DFT results

## amorphous InGaZnO4 of low density (5.24 g/cm³), Ga atom (bonded to 5 O; 3.09 Å from the defect) at interstitial H (charge -1; as H on metal; nearest metals Ga at 1.6 Å, In at 2.0 Å, Ga at 2.9 Å, Ga at 3.1 Å and Ga at 3.1 Å)
LAK on r2SCAN geometries results
remark: such values missed their lab check; a learned potential made the glass; usually not the lowest form at this charge
⁷¹Ga quadrupolar coupling constant C_Q: 17.6 MHz

## amorphous ternary oxide containing indium and gallium in a mole ratio of 1 to 5, Ga atom (bonded to 5 O; 3.75 Å from the defect) at interstitial H (charge -1; as a hydroxyl; nearest metals Ga at 2.5 Å, Ga at 2.5 Å, Ga at 2.7 Å, Ga at 3.0 Å and Ga at 3.1 Å)
r²SCAN results
remark: such values missed their lab check; a learned potential made the glass; metals trap two of the electrons, and in HSE06 such forms are almost never as stable as charge +1; includes a lasting rearrangement of the glass
⁷¹Ga quadrupolar coupling constant C_Q: -8.3 MHz
asymmetry parameter of the nuclear quadrupole interaction: 0.21